{"formula": "V4Bi6CaO20", "sg": "P-1", "case": "bismuth-on-calcium antisite (Bi_Ca)", "xc": "HSE06", "remark": "further charges may be stable", "transition level above valence band (+1/0) [eV]": 2.78, "transition level below conduction band (+1/0) [eV]": 1.20}
{"formula": "monoclinic ZrO2", "sg": "P21/c", "case": "La on Zr's site next to Ta on Zr's site", "xc": "r²SCAN", "transition level above valence band (+1/0) [eV]": -0.05, "transition level above valence band (0/-1) [eV]": 4.00}
{"formula": "chalcopyrite AlCuSe2", "case": "interstitial hydrogen (H_i)", "xc": "r2SCAN with HSE06 band edges", "transition level above valence band (+1/-1) [eV]": 0.94, "transition level below conduction band (+1/-1) [eV]": 1.34}
{"formula": "rhombohedral DyOF", "case": "oxygen vacancy defect (Vac_O)", "xc": "HSE06", "remark": "further charges may be stable; 4f levels left out", "transition level above valence band (-1/-2) [eV]": 6.17, "transition level below conduction band (-1/-2) [eV]": 0.49}
{"formula": "sodalite-type Al6Ca4O13", "case": "substitutional silicon impurity at the aluminum site (Si_Al)", "xc": "HSE06", "transition level above valence band (+1/0) [eV]": 5.40, "transition level below conduction band (+1/0) [eV]": 0.16}
{"formula": "moskvinite-(Y) (YNa2KSi6O15)", "case": "substitutional magnesium impurity at the yttrium site (Mg_Y)", "xc": "HSE06", "remark": "further charges may be stable", "transition level above valence band (0/-1) [eV]": 1.21, "transition level below conduction band (0/-1) [eV]": 5.50}
{"formula": "Ga2ZnSe4", "sg": "P-42m", "case": "selenium-on-zinc antisite (Se_Zn)", "xc": "DD-RSH-CAM", "transition level above valence band (-1/-2) [eV]": 2.22, "transition level below conduction band (-1/-2) [eV]": 0.38}
{"formula": "Al2GeO4F2", "sg": "Pnma", "case": "fluorine vacancy defect (Vac_F)", "xc": "HSE06", "remark": "further charges may be stable", "transition level above valence band (+1/0) [eV]": 5.48, "transition level below conduction band (+1/0) [eV]": 0.99, "transition level above valence band (0/-1) [eV]": 5.71, "transition level below conduction band (0/-1) [eV]": 0.76}